DFT results

Compound; Space group; Method; Remark; Highest phonon wavenumber at q = 0 (without LO–TO splitting) [cm^-1]
Rb2ZnCl4; I4/mmm; vdW-DF-cx; without LO-TO splitting; 253
ScCd2BiO6; R3; r2SCAN; without LO-TO splitting; 654
Ta4WRe; P4/mmm; r2SCAN; without LO-TO splitting; 201
BeCd2Te3; P3m1; r2SCAN; without LO-TO splitting; 459